Simulation summary

BaNb2O11P2 (space group R-3c)
functional: r²SCAN
size of the Nb NMR quadrupolar coupling C_Q: 17.1 MHz
maximum niobium nuclear quadrupole resonance (NQR) frequency: 2.85 MHz
electric field gradient V_zz at P: -3.18 ×10²¹ V/m²
(V_xx − V_yy)/V_zz at the P site: 0.00

As2OS2 (space group P1)
functional: HSE06
calculated bandgap energy: 1.81 eV

AgCs2F8 (space group C2/m)
functional: r²SCAN
average Bader volume per Cs atom: 36.4 Å³
average Bader volume per Ag atom: 9.9 Å³
average Bader volume per F atom: 15.9 Å³

Ba2CdTe2F2 (space group P-4m2)
functional: r2SCAN+rVV10
electron effective mass in the ab plane: 0.25 m_0
effective electron mass in the c direction: 0.65 m_0

ordered PtGe0.5Si0.5 (space group P21/m)
functional: r²SCAN
modulus of elasticity in shear: 67.9 GPa
tensile modulus: 180 GPa
ν: 0.32
crystallographic density D_x: 12.9 g/cm3
bulk modulus under hydrostatic loading: 169 GPa
universal anisotropic index: 0.28

MgBiF5 (space group P21/c)
functional: r2SCAN + SOC
energy separation of the spin-split valence bands: 0.00 meV
VB spin-splitting coefficient α: 0.00 eV Å
energy separation of the spin-split conduction bands: 0.00 meV
linear spin-splitting coefficient of the conduction band: 0.00 eV Å

Zn6Ag2Cu (space group C2/c)
functional: r²SCAN
number of electrons in occupied 3d states per Cu atom: 9.8
centroid of the occupied Cu 3d PDOS (E_F = 0): -3.26 eV
number of electrons in occupied 4d states per Ag atom: 9.9
centroid of the occupied Ag 4d PDOS (E_F = 0): -5.38 eV
number of electrons in occupied 3d states per Zn atom: 10
centroid of the occupied Zn 3d PDOS (E_F = 0): -7.77 eV

Co3Cu (space group R-3m)
functional: r²SCAN
volume: 10.9 Å³ per atom

TaO2 (space group I41/amd)
functional: r²SCAN
electric field gradient V_zz at Ta: 20.0 ×10²¹ V/m²
(V_xx − V_yy)/V_zz at the Ta site: 0.00
size of the Ta NMR quadrupolar coupling C_Q: 1532 MHz
maximum tantalum nuclear quadrupole resonance (NQR) frequency: 328 MHz
electric field gradient V_zz at O: -4.09 ×10²¹ V/m²
(V_xx − V_yy)/V_zz at the O site: 0.76

Bi2Mg2Sr (space group C2/m)
functional: r2SCAN+rVV10
average Bader volume per Sr atom: 23.2 Å³
average Bader volume per Mg atom: 8.0 Å³
average Bader volume per Bi atom: 59.0 Å³

CmP5 (space group P21/m)
functional: r²SCAN
energy above hull (E_hull): 0.0 meV/atom
atomization energy per atom: 4.06 eV atom⁻¹
crystallographic density D_x: 5.31 g/cm3
net magnetisation: 0.00 μB per formula unit
DFT+SOC formation energy: -0.598 eV atom⁻¹

Ho2Cu2In (space group P4/mbm)
functional: r²SCAN
volume: 20.5 Å³ per atom

Cu3Ba2O5 (space group Immm)
functional: r²SCAN
net magnetic moment μ: 0.00 μB/atom

Pt7TiCa2P3 (space group I-4m2)
functional: r²SCAN
unscreened Drude plasma frequency ħω_p: 2.56 eV
minimum unscreened plasma energy over polarizations: 1.75 eV
lowest plasmon frequency: 14.44 eV
fraction of incident sunlight absorbed by an opaque specimen: 46 %
light transmittance τ_v of a 10 nm layer: 22 %
hyperbolic bandwidth: 0.00 eV

Sn3Ir2NiSc3 (space group P-62m)
functional: r²SCAN
ε_1 at 633 nm: 6.6
imaginary permittivity ε″ at 633 nm: 19

Ir12HfSc3 (space group P4/mmm)
functional: r²SCAN
number of electrons in occupied 3d states per Sc atom: 2.0
centroid of the occupied Sc 3d PDOS (E_F = 0): -2.79 eV
number of electrons in occupied 5d states per Hf atom: 3.1
centroid of the occupied Hf 5d PDOS (E_F = 0): -3.44 eV
number of electrons in occupied 5d states per Ir atom: 7.9
centroid of the occupied Ir 5d PDOS (E_F = 0): -2.98 eV